First-principles data

With HSE06 hybrid DFT, we obtain for LaY3Ni4O10 [Pm, monoclinic] a mean atomic volume of 11.8 A^3/atom.